First-principles data

Task: estimate the r²SCAN+rVV10 result for C2H6N10 in P-1.
Answer: m*$_{DOS}$ (electrons) 10 m₀, 300 K effective density of conduction-band states N$_{C}$ 7.9e+20 per cm³, energy difference between the first and second conduction bands 0.01 eV, m$_{h}$ 11 m₀, m*$_{DOS}$,h 13 m₀ and 300 K effective density of valence-band states N$_{V}$ 1.2e+21 per cm³

Task: estimate the r²SCAN+U result for Pb$_{2}$MnO$_{4}$ (lead manganese oxide) in P$\bar{4}$2$_{1}$c, no. 114.
Answer: m*$_{DOS}$ (electrons) 3.8 m₀, 300 K effective density of conduction-band states N$_{C}$ 1.9e+20 per cm³, energy of the next same-spin conduction band above the lowest conduction band 0.00 eV, m$_{h}$ 6.5 m₀, m*$_{DOS}$,h 4.0 m₀ and 300 K effective density of valence-band states N$_{V}$ 2e+20 per cm³

Q: What does r2SCAN meta-GGA give for RaH$_{2}$ (radium hydride) in P6$_{3}$/mmc, no. 194?
A: The m*$_{DOS}$ (electrons) is 0.92 m₀, the 300 K effective density of conduction-band states N$_{C}$ is 2.2e+19 per cm³, the energy difference between the first and second conduction bands is 0.00 eV, the m$_{h}$ is 0.64 m₀, the m*$_{DOS}$,h is 1.4 m₀ and the 300 K effective density of valence-band states N$_{V}$ is 4.1e+19 per cm³.

Q: What does r2SCAN meta-GGA give for Mg$_{2}$Co$_{3}$CrS$_{8}$ (magnesium cobalt chromium sulfide) in R$\bar{3}$m, no. 166?
A: The m*$_{DOS}$ (electrons) is 1.8 m₀, the 300 K effective density of conduction-band states N$_{C}$ is 6.2e+19 per cm³, the energy of the next same-spin conduction band above the lowest conduction band is 0.07 eV, the m$_{h}$ is 5.4 m₀, the m*$_{DOS}$,h is 11 m₀ and the 300 K effective density of valence-band states N$_{V}$ is 8.7e+20 per cm³.

Task: estimate the r²SCAN+rVV10 result for C$_{20}$H$_{17}$N$_{3}$O$_{3}$ in P1, no. 1.
Answer: m*$_{DOS}$ (electrons) 12 m₀, 300 K effective density of conduction-band states N$_{C}$ 1.1e+21 per cm³, energy difference between the first and second conduction bands 0.76 eV, m*$_{DOS}$,h 18 m₀, 300 K effective density of valence-band states N$_{V}$ 2e+21 per cm³ and energy offset between the first and second valence bands 0.26 eV

Task: estimate the r²SCAN+rVV10 result for Rb$_{3}$PaS$_{4}$ (rubidium protactinium sulfide) in Cmmm, no. 65.
Answer: m*$_{DOS}$ (electrons) 18 m₀, 300 K effective density of conduction-band states N$_{C}$ 1.8e+21 per cm³, energy difference between the first and second conduction bands 0.00 eV, m$_{h}$ 1.3 m₀, m*$_{DOS}$,h 1.3 m₀ and 300 K effective density of valence-band states N$_{V}$ 3.5e+19 per cm³

Q: What does r²SCAN+rVV10 give for KTl2UCl8 in P2/m, monoclinic?
A: The m*$_{DOS}$ (electrons) is 8.5 m₀, the 300 K effective density of conduction-band states N$_{C}$ is 6.3e+20 per cm³, the energy of the next same-spin conduction band above the lowest conduction band is 0.00 eV, the absolute energy difference between the majority- and minority-spin conduction band edges is 0.30 eV, the m$_{h}$ is 7.5 m₀ and the m*$_{DOS}$,h is 6.9 m₀.

Q: What does r²SCAN+rVV10 give for C$_{17}$H$_{20}$F$_{2}$N$_{4}$O$_{3}$S in P1, no. 1?
A: The m*$_{DOS}$ (electrons) is 5.3 m₀, the 300 K effective density of conduction-band states N$_{C}$ is 3.1e+20 per cm³, the energy difference between the first and second conduction bands is 0.21 eV, the m$_{h}$ is 9.8 m₀, the m*$_{DOS}$,h is 8.0 m₀ and the 300 K effective density of valence-band states N$_{V}$ is 5.7e+20 per cm³.

Task: estimate the r²SCAN+rVV10 result for RbBiZnS$_{3}$ (rubidium bismuth zinc sulfide) in P2$_{1}$/m, no. 11.
Answer: m*$_{DOS}$ (electrons) 1.1 m₀, 300 K effective density of conduction-band states N$_{C}$ 2.9e+19 per cm³, energy difference between the first and second conduction bands 0.58 eV, m$_{h}$ 1.7 m₀, m*$_{DOS}$,h 6.5 m₀ and 300 K effective density of valence-band states N$_{V}$ 4.2e+20 per cm³

Task: estimate the r²SCAN+rVV10 result for TlCdAsBr$_{6}$ in P312, no. 149.
Answer: m*$_{DOS}$ (electrons) 3.1 m₀, 300 K effective density of conduction-band states N$_{C}$ 1.3e+20 per cm³, energy difference between the first and second conduction bands 0.04 eV, m$_{h}$ 1.7 m₀, m*$_{DOS}$,h 1.7 m₀ and 300 K effective density of valence-band states N$_{V}$ 5.4e+19 per cm³

Task: estimate the r²SCAN+rVV10 result for K$_{3}$Er$_{3}$ZrSe$_{8}$ (potassium erbium zirconium selenide) in R$\bar{3}$m, no. 166.
Answer: m*$_{DOS}$ (electrons) 0.83 m₀, 300 K effective density of conduction-band states N$_{C}$ 1.9e+19 per cm³, energy difference between the first and second conduction bands 0.08 eV, m$_{h}$ 0.66 m₀, m*$_{DOS}$,h 1.5 m₀ and 300 K effective density of valence-band states N$_{V}$ 4.8e+19 per cm³

Task: estimate the r²SCAN+rVV10 result for AlTe in R-3m.
Answer: m*$_{DOS}$ (electrons) 1.4 m₀, 300 K effective density of conduction-band states N$_{C}$ 4.2e+19 per cm³, energy difference between the first and second conduction bands 0.44 eV, m$_{h}$ 0.40 m₀, m*$_{DOS}$,h 0.66 m₀ and 300 K effective density of valence-band states N$_{V}$ 1.3e+19 per cm³

Task: estimate the r2SCAN meta-GGA result for Rb$_{2}$YCu$_{3}$F$_{12}$ (rubidium yttrium copper fluoride) in C2, no. 5.
Answer: m*$_{DOS}$ (electrons) 9.4 m₀, 300 K effective density of conduction-band states N$_{C}$ 7.2e+20 per cm³, energy of the next same-spin conduction band above the lowest conduction band 0.31 eV, m$_{h}$ 8.4 m₀, m*$_{DOS}$,h 8.8 m₀ and 300 K effective density of valence-band states N$_{V}$ 6.6e+20 per cm³

Task: estimate the r2SCAN meta-GGA result for CuMnIO$_{6}$ in P4$_{2}$nm, no. 102.
Answer: m*$_{DOS}$ (electrons) 6.2 m₀, 300 K effective density of conduction-band states N$_{C}$ 3.9e+20 per cm³, energy of the next same-spin conduction band above the lowest conduction band 0.07 eV, m$_{h}$ 3.8 m₀, m*$_{DOS}$,h 5.1 m₀ and 300 K effective density of valence-band states N$_{V}$ 2.9e+20 per cm³

Q: What does r²SCAN+rVV10 give for CsKSiSe3 in C2/m?
A: The m*$_{DOS}$ (electrons) is 1.1 m₀, the 300 K effective density of conduction-band states N$_{C}$ is 3e+19 per cm³, the energy difference between the first and second conduction bands is 0.91 eV, the m$_{h}$ is 3.4 m₀, the m*$_{DOS}$,h is 3.6 m₀ and the 300 K effective density of valence-band states N$_{V}$ is 1.7e+20 per cm³.

Task: estimate the r²SCAN+U result for Ag$_{2}$NiF$_{8}$ (silver nickel fluoride) in P2$_{1}$/c, no. 14.
Answer: m*$_{DOS}$ (electrons) 2.8 m₀, 300 K effective density of conduction-band states N$_{C}$ 1.2e+20 per cm³, energy of the next same-spin conduction band above the lowest conduction band 0.00 eV, m$_{h}$ 5.7 m₀, m*$_{DOS}$,h 5.6 m₀ and 300 K effective density of valence-band states N$_{V}$ 3.3e+20 per cm³